With hybrid DFT (HSE06), we obtain for TaIr2 (P2/m) a cell volume per atom of 15 Å³/atom.